At the PBE0-D3(BJ)//ωB97X-D3(BJ) level, the gas-phase dissociative electron attachment e⁻ + GeF3Cl → GeF2Cl⁻ + F (remark: not checked against measurements) shows a thermochemical threshold at 0 K of 1.34 eV.